Within r2SCAN, Cu₆PtNiCo₂ (space group Pm, No. 6) is found to have a net magnetization of 0.4 μ_B/atom. Within PBEsol, PbCuSm (space group Cmc2₁, No. 36) is found to have a net magnetization of 1.8 μ_B/atom.